Simulation summary

With r2SCAN meta-GGA, we obtain for tetragonal VAu (P4/nmm) (at 16 GPa) a softest optical mode frequency at q = 0 (negative if unstable) of 123.9 1/cm.
With vdW-DF2, we obtain for orthorhombic ScIrGa$_2$ (Cmcm) (+3% [010] uniaxial strain, lateral dimensions fixed) (remark: doubtful: it relaxed to a cell whose proportions differ from the given one's by over 8%) a DOS within ~0.2 eV of E$_F$ of 0.717 states/eV per atom, an E$_{strain}$ of 6.809 meV/atom and a uniaxial normal stress (compression negative) of 3.927 GPa.
With MS-B86bl, we obtain for tetragonal V$_2$Mn (I4/mmm) ((110) in-plane biaxial strain of -1.5%, no out-of-plane cell relaxation) a DOS within ~0.2 eV of E$_F$ of 0.470 states/eV per atom, an average band velocity magnitude at E$_F$ of 5.236 10⁵ m/s, an E$_{strain}$ of 9.700 meV/atom and an average in-plane stress (tensile positive) of -8.570 GPa.
With PET-OMAD-S (machine-learned potential), we obtain for cubic Ti$_6$ZnSn (Pm-3) (remark: without LO-TO splitting) a maximum zone-center phonon frequency (no LO-TO splitting) of 262 1/cm.
Calculations on tetragonal NbRh$_2$Al$_3$ (P4/mmm) with r2SCAN+rVV10 yield a formation energy of -0.89 eV atom⁻¹.
With r2SCAN meta-GGA, we obtain for monoclinic Cs$_2$PbBr$_4$ (C2/m) (under biaxial strain of -2% in the (010) plane) an E$_{strain}$ of 2.841 meV/atom and an average in-plane stress (tensile positive) of -0.569 GPa.
With HISS, we obtain for tetragonal Zr$_2$MoAu (P4/mmm) a DOS within ~0.2 eV of E$_F$ of 0.581 states/eV per atom and an average band velocity magnitude at E$_F$ of 4.780 10⁵ m/s.
With SevenNet-0 (machine-learned potential), we obtain for tetragonal MoCo$_4$Al$_3$ (P4/mmm) (remark: without LO-TO splitting) a maximum zone-center phonon frequency (no LO-TO splitting) of 312 1/cm.
With r2SCAN+rVV10, we obtain for triclinic CaZrGeO$_5$ (P-1) (remark: doubtful: it includes the strain energy of another functional's geometry) a formation energy of -3.07 eV atom⁻¹.
Calculations on tetragonal ScHfAl (P4/nmm) (using the ScHfSn cell parameters) with r2SCAN meta-GGA yield an average nearest-neighbor distance of 2.983 Å and an average nearest-neighbor distance at the 9-coordinate Al site of 3.015 Å.
Calculations on MnPdNi10 (C2/m) with HSE06 hybrid DFT (remark: doubtful: the cell isn't fully relaxed) yield a DOS within ~0.4 eV of E$_F$ of 0.224 states/eV per atom, a spin polarization around the Fermi energy of -5.82 % and a largest on-site spin moment of 4.003 μ_B.
Calculations on rhombohedral Ti$_3$Mo$_3$Sb$_2$ (R32) with r2SCAN+SOC yield a mean atomic volume of 16.7 Å³ per atom.